Task: estimate the HSE06 result for niobium substituting for gallium (NbGa) in GaAl₃P₄ (P4̄3m) (ordered alloy).
Answer: Nb–P nearest-neighbour bond length for charge +2 2.40 Å, magnitude of the Nb displacement from its lattice site for defect charge +2 0.02 Å, Nb–P nearest-neighbour bond length for charge +1 2.43 Å, magnitude of the Nb displacement from its lattice site for defect charge +1 0.01 Å, Nb–P nearest-neighbour bond length for charge 0 2.45 Å and magnitude of the Nb displacement from its lattice site for defect charge 0 0.01 Å